compound; case; functional; remark; result
amorphous InGaZnO4 quenched at 3 K/ps; "interstitial H (charge 0; as H on metal; nearest metals Zn at 1.7 Å, Zn at 1.7 Å, Ga at 2.8 Å, In at 3.1 Å and In at 3.2 Å)"; DFT (r2SCAN); "not checked against measurements; a learned potential made the glass; the structure isn't a minimum in HSE06; this form is never the stable one in HSE06"; "RMS field spread σB of the whole In, Ga and H EPR hyperfine pattern about its center of gravity 14.7 mT; standard deviation σ of the entire In, Ga and H hyperfine pattern in ESR after removing the nucleus with the largest contribution 8.2 mT; unpaired-spin participation ratio relative to the cell size (about 170 atoms) 0.045"
amorphous InGaZnO_x (In/Ga/Zn molar ratio 1/3/6); "O vacancy (charge +1; the missing O was bonded to 2 Ga and 2 Zn; nearest metals Ga at 1.8 Å, Zn at 2.2 Å, Zn at 2.4 Å, Ga at 3.0 Å and Zn at 3.1 Å)"; LAK on r2SCAN geometries; "not checked against measurements; a learned potential made the glass; it may ionize in a larger cell; this form is never the stable one in HSE06"; "RMS field spread σB of the whole In, Ga and H EPR hyperfine pattern about its center of gravity 73.2 mT; standard deviation σ of the entire In, Ga and H hyperfine pattern in ESR after removing the nucleus with the largest contribution 14.8 mT; unpaired-spin participation ratio relative to the cell size (about 150 atoms) 0.045"
amorphous In-Ga-Zn oxide (In:Ga:Zn = 1:3:2); "O vacancy holding one H (charge 0; as H on metal; the missing O was bonded to 3 Ga; nearest metals Ga at 1.7 Å, Ga at 2.0 Å, Ga at 2.1 Å, Ga at 3.4 Å and Ga at 3.6 Å)"; HSE06 on r2SCAN geometries; "not checked against measurements; a learned potential made the glass; this form is never the stable one in HSE06"; "RMS field spread σB of the whole In, Ga and H EPR hyperfine pattern about its center of gravity 78.7 mT; standard deviation σ of the entire In, Ga and H hyperfine pattern in ESR after removing the nucleus with the largest contribution 34.7 mT; unpaired-spin participation ratio relative to the cell size (about 170 atoms) 0.040"
amorphous Ga-Zn oxide (Ga:Zn = 1:2); "interstitial H (charge 0; with a neutral H atom or a hole on O)"; HSE06 on r2SCAN geometries; "not checked against measurements; a learned potential made the glass; such forms are almost never the stable ones; some sites aren't minima in HSE06; some sites ionize in HSE06"; "standard deviation of the full EPR spectrum due to In, Ga and H hyperfine coupling, averaged over 8 sites 14.5 mT; σ of the entire EPR pattern (In, Ga and H hfs), min of 8 sites 7.7 mT; highest root-mean-square width of the overall ESR hyperfine envelope from In, Ga and H nuclei among 8 sites 18.8 mT; 1σ variation in the total rms hyperfine broadening of the ESR spectrum by In, Ga and H nuclei over 8 sites 3.7 mT"
a-In-Zn-O (cation ratio In:Zn = 1:2); "interstitial H (charge 0; as H on metal; nearest metals Zn at 1.8 Å, Zn at 1.8 Å, Zn at 1.9 Å, Zn at 2.8 Å and In at 3.2 Å)"; HSE06 on r2SCAN geometries; "not checked against measurements; a learned potential made the glass; this form is never the stable one in HSE06"; "RMS field spread σB of the whole In, Ga and H EPR hyperfine pattern about its center of gravity 16.5 mT; standard deviation σ of the entire In, Ga and H hyperfine pattern in ESR after removing the nucleus with the largest contribution 6.5 mT; unpaired-spin participation ratio relative to the cell size (about 160 atoms) 0.051"
amorphous InGaZnO_x (In/Ga/Zn molar ratio 4/2/3); "interstitial H (charge 0; as H on metal; nearest metals Zn at 1.7 Å, In at 2.4 Å, Zn at 3.0 Å, In at 3.2 Å and Zn at 3.2 Å)"; DFT (r2SCAN); "not checked against measurements; a learned potential made the glass; the structure isn't a minimum in HSE06; this form is never the stable one in HSE06"; "RMS field spread σB of the whole In, Ga and H EPR hyperfine pattern about its center of gravity 20.2 mT; standard deviation σ of the entire In, Ga and H hyperfine pattern in ESR after removing the nucleus with the largest contribution 13.3 mT; unpaired-spin participation ratio relative to the cell size (about 170 atoms) 0.039"
amorphous InGaZnO_x (In/Ga/Zn molar ratio 3/1/1); "O vacancy (charge +1; the missing O was bonded to 1 In and 3 Zn; nearest metals In at 2.1 Å, Zn at 2.2 Å, Zn at 2.5 Å, Zn at 2.7 Å and Zn at 3.3 Å)"; HSE06 on r2SCAN geometries; "not checked against measurements; a learned potential made the glass; it may ionize in a larger cell; this form is never the stable one in HSE06"; "RMS field spread σB of the whole In, Ga and H EPR hyperfine pattern about its center of gravity 444.5 mT; standard deviation σ of the entire In, Ga and H hyperfine pattern in ESR after removing the nucleus with the largest contribution 44.4 mT; unpaired-spin participation ratio relative to the cell size (about 170 atoms) 0.048"
amorphous Ga2O3; "O vacancy (charge +1; the missing O was bonded to 3 Ga; nearest metals Ga at 1.9 Å, Ga at 2.2 Å, Ga at 2.3 Å, Ga at 3.3 Å and Ga at 3.4 Å)"; HSE06 on r2SCAN geometries; "not checked against measurements; a learned potential made the glass; this form is never the stable one in HSE06"; "RMS field spread σB of the whole In, Ga and H EPR hyperfine pattern about its center of gravity 125.4 mT; standard deviation σ of the entire In, Ga and H hyperfine pattern in ESR after removing the nucleus with the largest contribution 2.4 mT; unpaired-spin participation ratio relative to the cell size (about 180 atoms) 0.019"
a-In-Ga-O (cation ratio In:Ga = 2:1); "O vacancy (charge +1; the missing O was bonded to 2 In and 2 Ga; nearest metals In at 1.8 Å, Ga at 2.0 Å, In at 2.3 Å, Ga at 2.8 Å and Ga at 3.4 Å)"; HSE06 on r2SCAN geometries; "not checked against measurements; a learned potential made the glass; it may ionize in a larger cell; this form is never the stable one in HSE06"; "RMS field spread σB of the whole In, Ga and H EPR hyperfine pattern about its center of gravity 322.9 mT; standard deviation σ of the entire In, Ga and H hyperfine pattern in ESR after removing the nucleus with the largest contribution 51.9 mT; unpaired-spin participation ratio relative to the cell size (about 180 atoms) 0.048"
amorphous InGaZnO_x (In/Ga/Zn molar ratio 5/1/6); "interstitial H (charge 0; as H on metal; nearest metals Zn at 1.6 Å, Zn at 1.8 Å, Zn at 2.4 Å, Zn at 3.2 Å and Zn at 3.3 Å)"; HSE06 on r2SCAN geometries; "not checked against measurements; a learned potential made the glass; the structure isn't a minimum in HSE06; this form is never the stable one in HSE06"; "RMS field spread σB of the whole In, Ga and H EPR hyperfine pattern about its center of gravity 9.5 mT; standard deviation σ of the entire In, Ga and H hyperfine pattern in ESR after removing the nucleus with the largest contribution 6.5 mT; unpaired-spin participation ratio relative to the cell size (about 160 atoms) 0.042"
a-Ga-Zn-O (cation ratio Ga:Zn = 1:5); "O vacancy (charge +1; the missing O was bonded to 1 Ga and 3 Zn; nearest metals Ga at 1.7 Å, Zn at 1.8 Å, Zn at 2.8 Å, Zn at 2.8 Å and Zn at 3.1 Å)"; HSE06 on r2SCAN geometries; "not checked against measurements; a learned potential made the glass; this form is never the stable one in HSE06"; "RMS field spread σB of the whole In, Ga and H EPR hyperfine pattern about its center of gravity 57.7 mT; standard deviation σ of the entire In, Ga and H hyperfine pattern in ESR after removing the nucleus with the largest contribution 0.3 mT; unpaired-spin participation ratio relative to the cell size (about 150 atoms) 0.047"
a-In-Ga-O (cation ratio In:Ga = 1:2); "O vacancy (charge +1; the missing O was bonded to 3 Ga; nearest metals Ga at 1.8 Å, Ga at 2.0 Å, Ga at 2.2 Å, In at 3.3 Å and Ga at 3.4 Å)"; LAK on r2SCAN geometries; "not checked against measurements; a learned potential made the glass; this form is never the stable one in HSE06"; "RMS field spread σB of the whole In, Ga and H EPR hyperfine pattern about its center of gravity 74.5 mT; standard deviation σ of the entire In, Ga and H hyperfine pattern in ESR after removing the nucleus with the largest contribution 35.0 mT; unpaired-spin participation ratio relative to the cell size (about 180 atoms) 0.042"
a-In-Zn-O (cation ratio In:Zn = 1:1); "O vacancy (charge +1; the missing O was bonded to 2 In and 2 Zn; nearest metals Zn at 1.9 Å, In at 2.0 Å, In at 2.1 Å, Zn at 2.3 Å and Zn at 3.1 Å)"; DFT (r2SCAN); "not checked against measurements; a learned potential made the glass; it may ionize in a larger cell; this form is never the stable one in HSE06"; "RMS field spread σB of the whole In, Ga and H EPR hyperfine pattern about its center of gravity 123.0 mT; standard deviation σ of the entire In, Ga and H hyperfine pattern in ESR after removing the nucleus with the largest contribution 45.5 mT; unpaired-spin participation ratio relative to the cell size (about 160 atoms) 0.110"
am-In2O3; "O vacancy (charge +1; the missing O was bonded to 3 In; nearest metals In at 2.0 Å, In at 2.1 Å, In at 2.5 Å, In at 3.4 Å and In at 3.7 Å)"; DFT (r2SCAN); "not checked against measurements; a learned potential made the glass; this form is never the stable one in HSE06"; "RMS field spread σB of the whole In, Ga and H EPR hyperfine pattern about its center of gravity 227.4 mT; standard deviation σ of the entire In, Ga and H hyperfine pattern in ESR after removing the nucleus with the largest contribution 113.3 mT; unpaired-spin participation ratio relative to the cell size (about 180 atoms) 0.055"
a-Ga-Zn-O (cation ratio Ga:Zn = 1:1); "O vacancy holding one H (charge 0; as H on metal; the missing O was bonded to 1 Ga and 3 Zn; nearest metals Zn at 2.0 Å, Zn at 2.0 Å, Ga at 2.0 Å, Zn at 2.1 Å and Zn at 3.6 Å)"; HSE06 on r2SCAN geometries; "not checked against measurements; a learned potential made the glass; this form is never the stable one in HSE06"; "RMS field spread σB of the whole In, Ga and H EPR hyperfine pattern about its center of gravity 80.9 mT; standard deviation σ of the entire In, Ga and H hyperfine pattern in ESR after removing the nucleus with the largest contribution 4.5 mT; unpaired-spin participation ratio relative to the cell size (about 160 atoms) 0.038"
a-In-Zn-O (cation ratio In:Zn = 5:1); "O vacancy (charge +1; the missing O was bonded to 4 In; nearest metals In at 1.9 Å, In at 2.1 Å, In at 2.4 Å, In at 2.9 Å and In at 3.7 Å)"; DFT (r2SCAN); "not checked against measurements; a learned potential made the glass; it may ionize in a larger cell; this form is never the stable one in HSE06"; "RMS field spread σB of the whole In, Ga and H EPR hyperfine pattern about its center of gravity 310.8 mT; standard deviation σ of the entire In, Ga and H hyperfine pattern in ESR after removing the nucleus with the largest contribution 54.3 mT; unpaired-spin participation ratio relative to the cell size (about 170 atoms) 0.062"
amorphous InGaZnO_x (In/Ga/Zn molar ratio 2/3/1); "O vacancy holding one H (charge 0; as H on metal; the missing O was bonded to 1 In and 2 Ga; nearest metals Ga at 1.8 Å, Ga at 1.9 Å, In at 2.2 Å, Ga at 3.5 Å and Ga at 3.8 Å)"; HSE06 on r2SCAN geometries; "not checked against measurements; a learned potential made the glass; this form is never the stable one in HSE06"; "RMS field spread σB of the whole In, Ga and H EPR hyperfine pattern about its center of gravity 65.4 mT; standard deviation σ of the entire In, Ga and H hyperfine pattern in ESR after removing the nucleus with the largest contribution 28.2 mT; unpaired-spin participation ratio relative to the cell size (about 170 atoms) 0.043"
a-In-Zn-O (cation ratio In:Zn = 1:3); "interstitial H (charge 0; as H on metal; nearest metals Zn at 1.7 Å, Zn at 1.8 Å, Zn at 2.8 Å, Zn at 2.9 Å and In at 2.9 Å)"; LAK on r2SCAN geometries; "not checked against measurements; a learned potential made the glass; the structure isn't a minimum in HSE06; this form is never the stable one in HSE06"; "RMS field spread σB of the whole In, Ga and H EPR hyperfine pattern about its center of gravity 14.5 mT; standard deviation σ of the entire In, Ga and H hyperfine pattern in ESR after removing the nucleus with the largest contribution 5.4 mT; unpaired-spin participation ratio relative to the cell size (about 150 atoms) 0.052"
amorphous InGaZnO_x (In/Ga/Zn molar ratio 1/4/1); "O vacancy holding one H (charge 0; as H on metal; the missing O was bonded to 1 In, 1 Ga and 2 Zn; nearest metals Zn at 1.7 Å, Zn at 1.9 Å, Ga at 2.2 Å, In at 2.4 Å and Ga at 3.5 Å)"; DFT (r2SCAN); "not checked against measurements; a learned potential made the glass; this form is never the stable one in HSE06"; "RMS field spread σB of the whole In, Ga and H EPR hyperfine pattern about its center of gravity 70.2 mT; standard deviation σ of the entire In, Ga and H hyperfine pattern in ESR after removing the nucleus with the largest contribution 14.4 mT; unpaired-spin participation ratio relative to the cell size (about 170 atoms) 0.040"
amorphous In-Ga-Zn oxide (In:Ga:Zn = 2:1:1); "O vacancy (charge +1; the missing O was bonded to 2 In and 2 Zn; nearest metals In at 2.1 Å, Zn at 2.2 Å, In at 2.3 Å, Zn at 2.5 Å and Zn at 3.5 Å)"; LAK on r2SCAN geometries; "not checked against measurements; a learned potential made the glass; it may ionize in a larger cell; this form is never the stable one in HSE06"; "RMS field spread σB of the whole In, Ga and H EPR hyperfine pattern about its center of gravity 194.4 mT; standard deviation σ of the entire In, Ga and H hyperfine pattern in ESR after removing the nucleus with the largest contribution 72.5 mT; unpaired-spin participation ratio relative to the cell size (about 170 atoms) 0.084"
amorphous InGaZnO_x (In/Ga/Zn molar ratio 1/2/1); "O vacancy (charge +1; the missing O was bonded to 2 In, 1 Ga and 1 Zn; nearest metals Zn at 2.1 Å, In at 2.2 Å, In at 2.3 Å, Ga at 2.5 Å and In at 3.3 Å)"; DFT (r2SCAN); "not checked against measurements; a learned potential made the glass; this form is never the stable one in HSE06"; "RMS field spread σB of the whole In, Ga and H EPR hyperfine pattern about its center of gravity 153.5 mT; standard deviation σ of the entire In, Ga and H hyperfine pattern in ESR after removing the nucleus with the largest contribution 36.7 mT; unpaired-spin participation ratio relative to the cell size (about 170 atoms) 0.076"
a-In-Ga-O (cation ratio In:Ga = 1:5); "O vacancy (charge +1; the missing O was bonded to 1 In and 3 Ga; nearest metals Ga at 1.9 Å, Ga at 2.2 Å, Ga at 2.3 Å, In at 2.5 Å and Ga at 3.4 Å)"; DFT (r2SCAN); "not checked against measurements; a learned potential made the glass; this form is never the stable one in HSE06"; "RMS field spread σB of the whole In, Ga and H EPR hyperfine pattern about its center of gravity 90.4 mT; standard deviation σ of the entire In, Ga and H hyperfine pattern in ESR after removing the nucleus with the largest contribution 21.6 mT; unpaired-spin participation ratio relative to the cell size (about 180 atoms) 0.040"
a-In-Ga-O (cation ratio In:Ga = 1:1); "O vacancy (charge +1; the missing O was bonded to 3 Ga; nearest metals Ga at 2.0 Å, Ga at 2.0 Å, Ga at 2.4 Å, In at 3.4 Å and Ga at 3.7 Å)"; DFT (r2SCAN); "not checked against measurements; a learned potential made the glass; it may ionize in a larger cell; this form is never the stable one in HSE06"; "RMS field spread σB of the whole In, Ga and H EPR hyperfine pattern about its center of gravity 142.4 mT; standard deviation σ of the entire In, Ga and H hyperfine pattern in ESR after removing the nucleus with the largest contribution 38.6 mT; unpaired-spin participation ratio relative to the cell size (about 180 atoms) 0.022"